First-principles data

formula & space group & system & functional & remark & result \\
\hline
RuSi$_2$O$_7$ & P2$_1$/m & - & r2SCAN+rVV10 & the magnetic order is undecided & site magnetic moment (max.) 1.00 μ_B; magnetization 0.00 T; absolute DOS spin polarization at E$_F$ 0.00 % \\
GaSe & I-4 & - & vdW-DF-cx & - & net magnetic moment μ 0.00 μ_B/atom \\
Co$_2$Si$_3$ & P-3m1 & - & r²SCAN & - & formation energy -0.37 eV atom⁻¹ \\
SnAuRb$_2$ & I-4c2 & - & HSE06 & - & calculated minimum direct band gap 1.15 eV; calculated E$_g$^SOC 1.07 eV \\
Ag$_2$Cr$_5$V$_3$ & P4mm & - & r²SCAN & the magnetic order is undecided & site magnetic moment (max.) 3.08 μ_B; magnetization 0.00 T; absolute DOS spin polarization at E$_F$ 0.00 % \\
In2CrO3 & P-1 & - & r2SCAN+U & the magnetic order is undecided & net magnetic moment μ 0.50 μ_B/atom \\
MoTaGaO$_7$ & P2$_1$/c & treated as non-magnetic & r2SCAN+rVV10 & - & atomic volume 11.1 Å^3/atom \\
LuFe4Si2 & Pnnm & - & r²SCAN & - & formation energy -0.39 eV atom⁻¹ \\